First-principles data

We ran PET-MAD-S 1.6 (machine-learned potential) on Ga2Al2AsSb3 (P3m1) and found that its ΔE_f is -0.26 eV atom⁻¹.